Crystal, Theory, Result
Fm-3m Pt(100) on Fm-3m CsF(100), r²SCAN+rVV10, shortest nearest-neighbour distance across the interface 2.15 Å; interface dipole potential 2.98 eV
trigonal magnesium chloride (0001) covered by full-Heusler Co₂FeAl (111), r²SCAN+rVV10, shortest nearest-neighbour distance across the interface 2.93 Å; interface dipole potential 0.965 eV
cubic beryllium sulfide (110) covered by hexagonal beryllium (0001), r²SCAN+rVV10, shortest nearest-neighbour distance across the interface 2.14 Å; interface dipole potential 0.958 eV
cubic gallium antimonide (110) covered by NaCl-type thorium monophosphide (100), r²SCAN+rVV10, shortest nearest-neighbour distance across the interface 2.58 Å; interface dipole potential -1.55 eV
orthorhombic yttrium orthoaluminate (001) covered by cubic titanium nitride (100), r²SCAN+rVV10, shortest nearest-neighbour distance across the interface 2.02 Å; interface dipole potential -0.223 eV
Pm-3m ZrRu(100) on P63mc GaN(10-10), r²SCAN+rVV10, shortest nearest-neighbour distance across the interface 2.16 Å; interface dipole potential -0.0802 eV
cubic germanium (100) covered by cubic BaMoO₃ (100), r²SCAN+rVV10, shortest nearest-neighbour distance across the interface 2.51 Å; interface dipole potential -1.69 eV
P63/mmc Ti(0001) on Fm-3m YN(100), r²SCAN+rVV10, shortest nearest-neighbour distance across the interface 1.99 Å; interface dipole potential 2.11 eV
P42/nmc Nb4O5(100) on Fm-3m CaS(100), r²SCAN+rVV10, shortest nearest-neighbour distance across the interface 2.23 Å; interface dipole potential 1.64 eV
Fm-3m Pt(111) on Fm-3m Rb2SnCl6(111), r²SCAN+rVV10, shortest nearest-neighbour distance across the interface 3.02 Å; interface dipole potential 1.18 eV
"Fd-3m MgAl2O4(110) on I4mm Pb2ZrTiO6(100) [perovskite (110)], fit 2", r²SCAN+rVV10, shortest nearest-neighbour distance across the interface 1.83 Å
"orthorhombic AlInN₂ (100) [wurtzite (11-20)] covered by bct indium (101), coincidence cell 3", r²SCAN+rVV10, shortest nearest-neighbour distance across the interface 2.21 Å; interface dipole potential 0.0786 eV